Hg₂PBr(112̄0) slab (space group R3m), slab thickness = 4.3 Å by DFT-PBE -> surface energy 0.01 J m⁻²
In₂GaTe₂Se(112̄0) slab (space group P3m1), slab thickness = 8.4 Å by DFT-PBEsol -> surface energy 0.27 J m⁻²